Simulation summary

compound & symmetry & functional & plasma frequency [eV] & root-mean-square Fermi velocity [×10⁵ m/s] & product of resistivity and mean free path [×10⁻¹⁶ Ω m²] & min. plasma freq. [eV] & maximum plasma frequency [eV] & ρ_0λ along the best axis [×10⁻¹⁶ Ω m²] \\
\hline
Bi2NiRhO8 & P2/m & r2SCAN+U & 0.36 & 0.68 & 295 & 0.26 & 0.46 & 171 \\